First-principles data

r²SCAN + SOC predicts that RbAt in Fm-3m has a SOC-induced split-off energy of the valence band of 3.01 eV, an energy separation of the spin-split valence bands of 0.00 meV, a valence-band spin-splitting coefficient α of 0.00 eV Å, a conduction-band spin splitting of 0.00 meV and a coefficient α of the linear-in-k spin splitting in the conduction band of 0.00 eV Å.
r²SCAN + SOC gives Y6MgSi2S14 in P3 a SOC-induced split-off energy of the valence band of 0.10 eV, an energy separation of the spin-split valence bands of 0.00 meV, a valence-band spin-splitting coefficient α of 0.07 eV Å and a conduction-band spin splitting of 0.00 meV.
r²SCAN + SOC predicts that defect chalcopyrite cadmium gallium telluride has a SOC-induced split-off energy of the valence band of 0.84 eV, an energy separation of the spin-split valence bands of 0.00 meV, a valence-band spin-splitting coefficient α of 0.11 eV Å, a conduction-band spin splitting of 0.00 meV and a coefficient α of the linear-in-k spin splitting in the conduction band of 0.15 eV Å.
r²SCAN + SOC gives KLa5S8 in I-4 a SOC-induced split-off energy of the valence band of 0.15 eV, an energy separation of the spin-split valence bands of 0.00 meV and a conduction-band spin splitting of 0.00 meV.
r²SCAN + SOC predicts that AgIn5Te8 in C2 has a SOC-induced split-off energy of the valence band of 0.54 eV, an energy separation of the spin-split valence bands of 3 meV, a valence-band spin-splitting coefficient α of 0.29 eV Å, a conduction-band spin splitting of 6 meV and a coefficient α of the linear-in-k spin splitting in the conduction band of 0.45 eV Å.
r²SCAN + SOC gives Ru2ZrGe in Fm-3m a SOC-induced split-off energy of the valence band of 0.085 eV, an energy separation of the spin-split valence bands of 0.00 meV, a valence-band spin-splitting coefficient α of 0.00 eV Å, a conduction-band spin splitting of 0.00 meV and a coefficient α of the linear-in-k spin splitting in the conduction band of 0.00 eV Å.
r²SCAN + SOC gives RbCuH2 in Fd-3m a SOC-induced split-off energy of the valence band of 0.069 eV, an energy separation of the spin-split valence bands of 0.00 meV, a valence-band spin-splitting coefficient α of 0.00 eV Å, a conduction-band spin splitting of 0.00 meV and a coefficient α of the linear-in-k spin splitting in the conduction band of 0.00 eV Å.
r²SCAN + SOC gives potassium calcium fluoride (KCaF3) in Pm-3m a SOC-induced split-off energy of the valence band of 0.031 eV, an energy separation of the spin-split valence bands of 0.00 meV, a valence-band spin-splitting coefficient α of 0.00 eV Å, a conduction-band spin splitting of 0.00 meV and a coefficient α of the linear-in-k spin splitting in the conduction band of 0.00 eV Å.